{"formula": "La3Rh4Ga2", "sg": "C2/m", "case": "neutral vacant Rh site (next to 3 Ga, 4 La and 3 Rh), 27-atom cell", "xc": "HSE06", "density of states within about 0.4 eV of the Fermi level [states/eV per atom]": 0.509}
{"formula": "Sc2VRh5B2", "sg": "P4/mbm", "case": "neutral vacant Rh site (4-fold site), 40-atom cell", "xc": "r2SCAN", "density of states within about 0.4 eV of the Fermi level [states/eV per atom]": 0.433, "spin polarisation near the Fermi level [%]": 33.82, "net spin moment of the cell [μB]": 5.77, "largest spin moment on one atom [μB]": 1.241}
{"formula": "GdCu2O4", "sg": "I41/a", "case": "Br at the O position, 1 in 16", "xc": "PBEsol", "density of states within about 0.4 eV of the Fermi level [states/eV per atom]": 0.413, "spin polarisation near the Fermi level [%]": 8.28, "net spin moment of the cell [μB]": 31.9, "largest spin moment on one atom [μB]": 6.878}
{"formula": "La4Si3", "sg": "I-43d", "xc": "HSE06", "remark": "doubtful: the average over energy may be far from the value at the Fermi level itself, and can even change the other way", "density of states within about 0.4 eV of the Fermi level [states/eV per atom]": 0.307}